DFT results

Task: estimate the the study of a defect in HSE06 (with r2SCAN's lattice and size correction) result for a Sb(Ti) center in monoclinic Ca₂HfTiO₆ (space group P2₁/c).
Answer: EC − ED for Sb (HSE06) 0.32 eV and HSE06-calculated depth ΔE of the deepest defect level from the closer of Ec and Ev 0.32 eV